{"compound": "SiO₂ α-quartz (0001) with 9.7 geminal Si–OH per nm², following replacement of 9.7 OH per nm² with F", "system": "one impact of a neutral 50 eV Ar atom, incident at 0° to the surface normal, trajectory 1.19 Å from F (height 1.3 Å above the top) and 1.39 Å from a top-level Si, 0 K slab", "method": "PBEsol on r²SCAN geometries", "remark": "not checked against measurements; one trajectory, not a mean", "residual energy change ΔE (relaxed slab and departed species at rest minus unperturbed slab and free projectile) [eV]": 3.56}